First-principles data

TaV2MoO6 (P1), N substituting for O (site 2 of 2), 1 in 18; DFT (PBEsol) (remark: doubtful); energy of substitution 2.16 eV
LaCrP2O8 (P-3, #147), Ge at the P position (GeP), 1-in-6 replacement; HSE06 hybrid DFT; calculated E_LUMO − E_HOMO 2.056 eV; total magnetization of the cell 8 μB; largest on-site spin moment 2.568 μB